DFT (PBEsol) predicts that the band of the antisymmetric N-C stretch of CH3 bonded to N (mixed with the rock of CH3 bonded to N; the higher in wavenumber of 2 such; one mode per cell) at the reacting site after the step O-HfCl3* + Me2NNH2 → O-HfCl2(NHNMe2)* + HCl (earlier: HfCl4 binds at O-H and loses Cl as HCl) on α-cristobalite SiO2(101) with 4.9 single silanols per nm² (1.6 nm² cell) (remark: the product may have lower forms) has an average length of the stretching bonds of 1.465 Å.